Simulation summary

[PBEsol] Ga(010) slab [Cmcm], 12.0 Å thick film: theoretical band gap = 0.00 eV; vs measured: bulk Ga (phase not stated): band gap = 0 eV (a metal, no gap)
[HSE06] Ga₅Al₃P₅As₃ [P1], neutral gallium vacancy (V(Ga)) (site 3 of 5), 32-atom simulation cell: theoretical widest band gap in the vicinity of the Fermi level = 0.250 eV, theoretical electronic gap between occupied and empty levels = 0.000 eV
[r2SCAN+D3(BJ)-ATM] Sc₂As(001) slab [P4/nmm], 7.4 Å thick film: E_surf = 1.32 J m-2
[r2SCAN+SOC] CaPtGa5 [P4/mmm], Cd substituting for Ga (12-fold site), 1 in 20: density of states within about 0.4 eV of the Fermi energy = 0.286 states/eV per atom